DFT results

Q: What does hybrid DFT (HSE06) give for the (001) orthorhombic Gd2TiO5 surface (top layer O, then Gd, from the bulk band edges)?
A: The EA is 1.5 eV.

Q: What does r2SCAN with HSE06 band edges give for Ba2NH (space group R-3m, rhombohedral)?
A: The p-type limit of EF − EV is 1.15 eV and the n-type Fermi-level limit below the conduction band edge is 0.01 eV.

Task: estimate the DFT (r2SCAN) result for the (101) Ba2Zn3As2O2 surface (space group I4/mmm, tetragonal) (top layer As, then Zn, from the bulk band edges).
Answer: ionisation energy 3.8 eV

Task: estimate the r2SCAN+rVV10 with HSE06 band edges result for a silver-on-cadmium antisite in AgCdInSe3 (space group Cm, monoclinic).
Answer: no. of unpaired e⁻ (charge 0) 1 and no. of unpaired e⁻ (charge -1) 0.00

Q: What does hybrid DFT (HSE06) give for ScInS3 (space group Cmc21, orthorhombic)?
A: The calculated monolayer bandgap Eg is 3.08 eV.

Task: estimate the DFT (r2SCAN) result for the (11-20) Sr6ScGa(BO3)6 surface (space group R-3, rhombohedral) (top layer SrO, then Sr, from the bulk band edges).
Answer: ionisation energy 4.3 eV

Q: What does DFT (r2SCAN) give for the (001) surface of Ba3In2O6 (space group I4/mmm) (ending in O over Ba, from the bulk band edges)?
A: The ionisation energy is 4.4 eV.

Q: What does r2SCAN+U give for the (100) orthoferrite YFeO3 surface (top layer 2 O, then Y)?
A: The surface relaxation Δz of the outer O atoms (relative to the slab center, outward positive) is -0.25 Å.

Task: estimate the hybrid DFT (HSE06) result for the (100) surface of half-Heusler HfPdSn (space group F-43m) (ending in half a plane of Pd over HfSn, from the bulk band edges).
Answer: EA 3.8 eV

Task: estimate the DFT (r2SCAN) result for the (02-21) surface of Fe3Al13 (space group R3c) (ending in Al over FeAl2, Al and Fe and, on the other side, ending in Fe over Al).
Answer: mean surface excess energy per unit area 1.51 J/m^2 and average isotropic surface stress (positive = tensile) 2.1 N/m

Task: estimate the DFT (r2SCAN) result for the (211) NiHg4 surface (space group Im-3m, cubic) (top layer a half layer of Hg, then NiHg2).
Answer: electron work function 4.2 eV

Task: estimate the r2SCAN with HSE06 band edges result for oxygen-site nitrogen in Ba3(BO3)P (space group P63/mmc, hexagonal) (remark: further charges may be stable).
Answer: PL FWHM (300 K, electron capture, initial charge 0) 0.52 eV